Computed values

The (100) surface plane of ordered Mg0.5Hg0.25Zn0.25S (I-42m) (14.2 Å thick) was studied in DFT (PBEsol), where its surface energy equals 1.0 J/m². Within AM05, the (10-10) surface plane of KBaSb (P63/mmc) (10.3 Å thick) is found to have a surface energy of 0.8 J/m².